| Compound | Case | Method | Remark | d<sub>max</sub>(F-Si) within the adsorbate [Å] |
|---|---|---|---|---|
| adsorbed SiF<sub>4</sub> on tetragonal WSi<sub>2</sub>(112) (Si termination, Si precoverage 14.5 nm⁻²) | 1.24 nm² of surface per periodic cell | rev-vdW-DF2 | an adsorbed state may be short-lived; the search may have missed a lower arrangement of the layer | 1.58 |